Simulation summary

Crystal, Space group, System, Theory, Remark, Surface energy per unit area [J m⁻²]
BaGe3SiO9, P-6c2, (10-12) surface, DFT-r2SCAN, -, 1.02
Mn2AgZn9, P4/mmm, (110) surface, DFT-r2SCAN, -, 1.19
CdCrO4, Cmcm, "(112) surface, no spin", DFT-r2SCAN, -, 0.45
Zr2TaB6, P6/mmm, (30-32) surface, DFT-r2SCAN, -, 2.60
raspite (PbWO4), P21/c, (10-2) surface, DFT-r2SCAN, perhaps lowered by a distortion, 0.46
ScZrMnNi3, R3m, (0001) surface, DFT-r2SCAN, -, 1.91
VAs (vanadium monoarsenide), P63/mmc, (0 1 0) surface, r2SCAN+rVV10, -, 1.57
Ti4SnC3, P63/mmc, (10-12) surface, r2SCAN+rVV10, -, 2.31